Calculated properties

the gas-phase dissociative electron attachment e⁻ + GeMe2(NH2)2 → GeMe2(NH2)⁻ + NH2 | PBE0-D3(BJ)//ωB97X-D3(BJ) (remark: not checked against measurements) | 0 K thermochemical threshold energy: 2.49 eV
amorphous InGaZnO4, In atom (bonded to 6 O; 2.76 Å from the defect) at interstitial H (charge -1; as a hydroxyl; nearest metals In at 2.5 Å, Ga at 2.6 Å, Ga at 2.7 Å, In at 2.8 Å and Ga at 2.9 Å) | DFT-r2SCAN (remark: such values missed their lab check, which had only other elements; a learned potential made the glass; metals trap two of the electrons, and in HSE06 such forms are almost never as stable as charge +1) | ¹¹⁵In NQCC (C_Q): -79 MHz | electric-field-gradient (EFG) asymmetry η: 0.48
AlN(10-10) with one NH₂ on each surface Al atom and one H on each surface N atom, N atom (in H4HfN2; bonded to 2 H and Hf; accepting an H bond from N; one of 2 alike) of the adsorbed product of the step N-H* + N-Hf(NH2)3* → (N)2Hf(NH2)2* + NH3 (earlier: HfCl4 binds at N-H and loses Cl as HCl, then NH3 replaces the grafted group's Cl with NH2, releasing HCl (three times)), coverage 1.08 per nm² | PBEsol ΔSCF on r2SCAN+rVV10 geometries (remark: its lab check passed, but had no case like this; the product may have lower forms) | N 1s BE (vs. E_vac of the adsorbate-free surface, one-point calibration to experiment): 402.22 eV | EB(N 1s) − EB(substrate N 1s): 1.27 eV
amorphous Al₂O₃ film surface with an areal OH density of 7.2/nm², reaction [CH3S]* + Mo(CO)6 → [CH3S]Mo(CO)5* + CO at a full inhibitor layer of methanethiol (bound by MeSH + OH* → CH3S* + H2O; 4.5 per nm²), less one molecule per cell,, 1.11 nm² cell, gas at 10 Pa | transition-state theory on ωB97M-V//r2SCAN+rVV10 (remark: not checked against measurements; an unconfirmed saddle; one patch of a glass that a learned potential made; the slab has a lower form; with estimated vibrations) | Arrhenius Ea of the reaction from the adsorbed state at 250 °C: 1.07 eV | log10 of the rate constant from the adsorbed state in s⁻¹ at 250 °C: 1.9 | log10 of the rate constant of the reverse reaction in s⁻¹ at 250 °C: 5.4 | log10 γ (γ = reaction probability per collision) at 250 °C: -8.0
the Σ3 (111)[1-10] symmetric tilt grain boundary in diamond-cubic Ge | DFT-PBEsol (remark: not checked against measurements; may not be converged) | ideal work of separation: 2.50 J/m2
aqueous cleavage of the B-O bond of [B(OH)3-OSiH3]⁻ (a cluster model of borosilicate glass) by water, 3 further explicit waters, in pure water, dissociative path | ωB97M-V/C-PCM//B3LYP-D4 (remark: this method missed its lab check; the change with temperature is unreliable) | log10 of the Eyring rate constant per bond (s⁻¹) in pure water at 80 °C: 6.9 | log10 of the Eyring rate constant per bond (s⁻¹) in pure water at 160 °C: 6.5
amorphous In-Ga-Zn oxide (In:Ga:Zn = 2:2:1), Zn atom (bonded to 6 O at 1.99 to 2.37 Å), defect-free, quenched sample 3 | LAK on r2SCAN geometries (remark: such values missed their lab check; a learned potential made the glass) | ⁶⁷Zn NQCC (C_Q): 19.4 MHz
Mo(110) with Mg in a quarter of its top layer | DFT-PBEsol (remark: the added element's arrangement is assumed) | WF: 4.39 eV
c-BN, zinc incorporated on the boron sublattice, in its lowest form at each charge | DD-r2SCAN (remark: not checked against measurements) | diagonal component of the isotropic elastic dipole tensor, P11 = P22 = P33 (charge state -1, EF at VBM, positive for lattice expansion): 25.4 eV
reaction Rh(CH2CHCHCH2)(Cp)* → Rh(CH2CHCCH2)(Cp)* + H* on Rh(211) precovered with 11.2 H per nm², 1.78 nm² cell | optB88-vdW//rev-vdW-DF2 (remark: the same calculation in rev-vdW-DF2 missed its lab check on clean surfaces' barriers; it binds differently on the clean surface) | difference in gas-referenced transition-state energy between the covered and clean surfaces (covered − clean): 0.57 eV
dissociation of adsorbed CH₃CHCHC into adsorbed CH₂CHCHC and H on Ru(0001) | optB88-vdW//rev-vdW-DF2 (remark: not checked against measurements) | ΔrE for separately adsorbed species: -0.36 eV
nickel silicide (NiSi₂) (space group Fm-3m), off-center N_Si | RPBE (remark: not checked against measurements; the real crystal may never be dilute in its defects; a host atom left its site as it relaxed) | formation energy relative to the most stable N site in the extreme Ni-rich limit, where a native defect has zero formation energy: 0.44 eV | formation energy relative to the most stable N site in the extreme Si-rich limit, where a native defect has zero formation energy: 2.07 eV | E_f − E_f,min for N sites at mid-range chemical potentials: 1.08 eV